monoclinic HfZr<sub>2</sub>S<sub>3</sub>Se<sub>3</sub> in Cm by MACE-MPA-0 (machine-learned potential) (remark: doubtful: it includes the strain energy of another functional's geometry) -> formation energy per atom -1.44 eV atom⁻¹
monoclinic Pt<sub>7</sub>Ag<sub>5</sub> in C2/m by r2SCAN -> formation energy per atom -0.05 eV atom⁻¹
tetragonal Zr<sub>2</sub>Ge in I4/mcm by LDA (remark: doubtful: it includes the strain energy of another functional's geometry) -> formation energy per atom -0.80 eV atom⁻¹
cubic Sc<sub>5</sub>CuSe<sub>8</sub> in F-43m by mBEEF (remark: doubtful: it includes the strain energy of another functional's geometry) -> formation energy per atom -1.64 eV atom⁻¹
orthorhombic ZrRhGe in Pnma by r2SCAN -> formation energy per atom -1.01 eV atom⁻¹
IrCoCuAl in F-43m by optPBE-vdW (remark: doubtful: it includes the strain energy of another functional's geometry) -> formation energy per atom -0.27 eV atom⁻¹
monoclinic PdTeSe in P2<sub>1</sub>/m by r2SCAN -> formation energy per atom -0.32 eV atom⁻¹
monoclinic Ti<sub>2</sub>Nb<sub>2</sub>CN<sub>3</sub> in C2/m by PBEsol -> formation energy per atom -1.38 eV atom⁻¹
tetragonal PtNi<sub>12</sub>Sb<sub>3</sub> in P4/mmm by r2SCAN -> formation energy per atom -0.07 eV atom⁻¹
trigonal Hg<sub>2</sub>ZnTe<sub>3</sub> in P3m1 by r2SCAN+D3(BJ)-ATM -> formation energy per atom -0.28 eV atom⁻¹
orthorhombic ordered Cd<sub>0.25</sub>Zn<sub>0.75</sub>S in Pmn2<sub>1</sub> by PET-MAD-S 1.6 (machine-learned potential) -> formation energy per atom -0.95 eV atom⁻¹
Pd3Au3Ag3InSn5 in R3 by r2SCAN -> formation energy per atom -0.14 eV atom⁻¹
tetragonal Mg<sub>8</sub>Ga in I4/mmm by MS-PBEl (remark: doubtful: it includes the strain energy of another functional's geometry) -> formation energy per atom -0.02 eV atom⁻¹
rhombohedral Pb<sub>3</sub>Sn<sub>2</sub>Se<sub>2</sub>Te<sub>3</sub> in R3m by vdW-DF-cx (remark: doubtful: it includes the strain energy of another functional's geometry) -> formation energy per atom -0.42 eV atom⁻¹
monoclinic ZrMoTe<sub>4</sub> in Cm by rev-vdW-DF2 (remark: doubtful: it includes the strain energy of another functional's geometry) -> formation energy per atom -0.43 eV atom⁻¹
Ti4WCo3 in P4/mmm by MACE-MPA-0 (machine-learned potential) -> formation energy per atom -0.28 eV atom⁻¹
tetragonal AgBSe<sub>2</sub> in I-42d by HSE06 -> formation energy per atom -0.15 eV atom⁻¹
rhombohedral La<sub>5</sub>Y<sub>3</sub>S<sub>8</sub> in R-3m by PBEsol -> formation energy per atom -2.21 eV atom⁻¹
hexagonal SrTa<sub>4</sub>O<sub>11</sub> in P6<sub>3</sub>22 by MACE-MPA-0 (machine-learned potential) -> formation energy per atom -3.14 eV atom⁻¹
monoclinic silver dithionate in C2/m by SevenNet-l3i5+D3(BJ) (machine-learned potential) -> formation energy per atom -0.79 eV atom⁻¹
cubic MgRuCoSi in F-43m by PET-OMat-S (machine-learned potential) -> formation energy per atom -0.32 eV atom⁻¹
CsNa2Bi in P-3m1 by HSE06 -> formation energy per atom -0.44 eV atom⁻¹
tetragonal ordered Mg<sub>0.25</sub>Cd<sub>0.25</sub>Hg<sub>0.25</sub>Zn<sub>0.25</sub>S in I-4 by SOGGA -> formation energy per atom -0.71 eV atom⁻¹
orthorhombic SrBiAs in Cmcm by HSE06 (remark: doubtful: it includes the strain energy of another functional's geometry) -> formation energy per atom -0.74 eV atom⁻¹
rhombohedral Ba<sub>6</sub>Sr<sub>8</sub>Ni in R-3 by BEEF-vdW (remark: doubtful: it includes the strain energy of another functional's geometry) -> formation energy per atom -0.01 eV atom⁻¹
rhombohedral Ga<sub>4</sub>Al<sub>2</sub>N<sub>3</sub>As<sub>3</sub> in R3 by r2SCAN -> formation energy per atom -0.38 eV atom⁻¹
triclinic B<sub>5</sub>P<sub>2</sub>AsBi<sub>2</sub> in P1 by rSCAN (remark: doubtful: it includes the strain energy of another functional's geometry) -> formation energy per atom 0.19 eV atom⁻¹
orthorhombic NiTi in Pnma by LDA (remark: doubtful: it includes the strain energy of another functional's geometry) -> formation energy per atom -0.42 eV atom⁻¹; vs experiment: NiTi (phase not stated): formation enthalpy -66.53 kJ/mol (298 K)
HfLi2Au2Hg in Cm by BEEF-vdW -> formation energy per atom -0.28 eV atom⁻¹
Mn3Ir2Se8 in C2/m by PBEsol (remark: not the ground state) -> formation energy per atom -0.27 eV atom⁻¹
monoclinic WMo<sub>2</sub>S<sub>3</sub>Te<sub>3</sub> in Cm, nanosheet, 1 layer by rVV10 -> formation energy per atom -0.36 eV atom⁻¹
Zn5SeTe4 in I-4m2 by PBEsol -> formation energy per atom -0.44 eV atom⁻¹